First-principles data

reaction MoCp2* → Mo(Cp)* + (Cp)* on Mo/N-terminated β-Mo2N(001) by r2SCAN+rVV10//rev-vdW-DF2 (remark: this method puts whole depositions too far uphill) → reaction energy (each species adsorbed separately) 0.07 eV
decomposition of surface-bound CH₂OH to surface-bound HCHO and hydrogen adatom on Ir(211) by r2SCAN+rVV10//rev-vdW-DF2 (remark: not checked against measurements) → reaction energy (each species adsorbed separately) -0.51 eV
the reaction TaCp2* → Ta(Cp)* + (Cp)* on Si-terminated TaSi2(10-12) by r2SCAN+rVV10//rev-vdW-DF2 (remark: this method puts whole depositions too far uphill) → reaction energy (each species adsorbed separately) -1.27 eV
N₂H₄(ads) → 2 NH₂(ads) on Mo(111) by rev-vdW-DF2 (remark: not checked against measurements) → reaction energy (each species adsorbed separately) -2.86 eV
removal of the CH₃C(CH)C(CH₂)CH₃ ligand from adsorbed Ru(CH₃C(CH)C(CH₂)CH₃) on Ru(0001) to form Ru* + CH₃C(CH)C(CH₂)CH₃* by RPBE//rev-vdW-DF2 (remark: this method puts whole depositions too far uphill) → reaction energy (each species adsorbed separately) -0.15 eV
the reaction cyclo[CCHCHCHCHCH]* → cyclo[CCCHCHCHCH]* + H* on Rh(111) by RPBE//rev-vdW-DF2 (remark: not checked against measurements) → reaction energy (each species adsorbed separately) -0.12 eV
methylated amorphous SiO2 (a model of SiOCH), with 2.8 Si-CH3 and 1.4 OH per nm², carrying the product of O-H* + Ru(dmbd)(CO)3 → O-Ru(CO)3(dmbd·H)*, reaction Ru(CO)3(dmbd·H)* + H2 → Ru(CO)2(dmbd·H)(H2)* + CO, simulation cell cross-section 1.45 nm² by rev-vdW-DF2//r2SCAN+rVV10 (remark: not checked against measurements; one patch of a glass that a learned potential made; the slab may have a lower form) → reaction energy (from the separated reactants to the adsorbed products) 0.90 eV, reaction energy (from the separated reactants to the separated products) 1.06 eV, desorption energy of the gaseous product 0.16 eV
elementary step CH₃C(CH₂)NC(CH₃)N* + * → CH₃C(CH₂)N* + CH₃CN* on Cu(111) by r2SCAN+rVV10//rev-vdW-DF2 (remark: not checked against measurements) → reaction energy (each species adsorbed separately) 0.59 eV
a-HfO₂ with an OH site density of 6.7 sites/nm², reaction OH* + PhSH → SPh* + H2O (PhSH = benzenethiol), simulation cell cross-section 1.19 nm² by rev-vdW-DF2//r2SCAN+rVV10 (remark: not checked against measurements; one patch of a glass that a learned potential made) → reaction energy (from the separated reactants to the adsorbed products) -0.81 eV, reaction energy (from the separated reactants to the separated products) 0.86 eV, reaction energy (from the separated reactants to the separated products, with the surface annealed) 0.59 eV, desorption energy of the gaseous product 1.67 eV
Al(CH₂CHCH₂)I* dissociation into AlI* and CH₂CHCH₂* on the Al/Ir-terminated IrAl(110) surface by optB88-vdW//rev-vdW-DF2 (remark: this method puts whole depositions too far uphill) → reaction energy (each species adsorbed separately) -0.38 eV
TiN (100), bare, reaction C5H13O2Si* + H2 → C5H14O2Si + H* at a full inhibitor layer of trimethoxy(propyl)silane (bound by Si(nPr)(OMe)3 → SiC5H13O2* + CH3O*; 1.7 per nm²), simulation cell cross-section 1.78 nm² by RPBE//r2SCAN+rVV10 (remark: r2SCAN+rVV10 missed its lab check on layers' densities and losses) → reaction energy (from the separated reactants to the separated products) -0.22 eV
the reaction H2* + O* → OH* + H* on W(110) by optB88-vdW//rev-vdW-DF2 (remark: not checked against measurements) → reaction energy (each species adsorbed separately) 0.27 eV